Computed values

Compound & Symmetry & Theory & Remark & Result \\
\hline
Sr$_{4}$TiN$_{4}$ & P$\bar{1}$, No. 2 & HSE & - & calculated least direct gap 2.14 eV; calculated band gap with spin-orbit coupling 1.96 eV; density 4.59 g/cm³; energy above competing phases -6 meV/atom \\
Os2Sn3 & Pbcn & r²SCAN & - & magnetic moment 0.0 μB/atom \\
Li2SiSe3 & Cmc21 & r2SCAN+D4 & without LO-TO splitting & highest zone-center phonon 477 cm-1 \\
Sr2ZnGe2O7 & P-421m & r2SCAN+rVV10 & - & formation energy -2.4 eV/atom \\
MgCdSeS & P3m1 & Boltzmann equation in r2SCAN+rVV10 & - & share of the lattice thermal conductivity that is tunnelling between modes at 300 K by the Boltzmann equation in r2SCAN 0.71 %; ratio of the best direction's lattice thermal conductivity to the worst's at 300 K by the Boltzmann equation in r2SCAN 1.45; lattice thermal conductivity in its worst direction at 300 K by the Boltzmann equation in r2SCAN 6.96 W/(m K); mean width of the phonons, as a share of their frequency, at 300 K by the Boltzmann equation in r2SCAN 1.49 %; mean lattice thermal conductivity at 300 K by the Boltzmann equation in r2SCAN 9.04 W/(m K) \\
Ba$_{3}$TaAs$_{3}$O & Pnma, No. 62 & r²SCAN & - & formation energy -1.7 eV/atom \\
SrZnCl$_{4}$ & I4$_{1}$/a, No. 88 & r2SCAN+rVV10 & - & volume 25 Å³/atom \\
La$_{2}$NiZn & P2$_{1}$/m, No. 11 & r2SCAN+rVV10 & - & bulk modulus 37 GPa \\